r²SCAN on r²SCAN+rVV10 geometries gives a surface Ru atom (bonded to H and 9 Ru, and to C of the adsorbate; level with the adsorbate-free surface's top heavy atom; one of 2 alike) beside intact adsorbed C2H4 on clean Ru(0001) (adsorption density 0.99 nm⁻²) an atoms-in-molecules (AIM) charge on Ru in the ground state of 0.03 e and a Bader charge of Ru with the core hole (hole charge included) of -0.24 e. r²SCAN on r²SCAN+rVV10 geometries predicts that a surface Ru atom (bonded to 6 Al and 4 Ru, and to 2 Cl of the adsorbate; 0.2 Å above the adsorbate-free surface's top heavy atom) beside reacted InCl3 (split into ClIn (on Ru) and 2 × Cl (on Al and Ru)) on bare RuAl (110) substrate (adsorption density 1.00 nm⁻²) (remark: other products may be lower) has an atoms-in-molecules (AIM) charge on Ru in the ground state of -1.17 e and a Bader charge of Ru with the core hole (hole charge included) of -1.08 e.